Calculated properties

Crystal, Case, Theory, Remark, ²⁹Si Fermi contact term [MHz], b(²⁹Si) (A∥ = a + 2b) [MHz]
silicon (Si), "C-F pair (C_i–F_i), charge 0, spin 1/2, about Cs symmetry, nucleus: Si with 1 F at 1.66 Å, 1 C at 1.79 Å and 2 Si at 2.31 Å, 1.79 Å from the atom with the most spin", r²SCAN on HSE06 geometries, sensitive to the k-mesh; the isotropic part lacks core polarization, 34.0, -0.57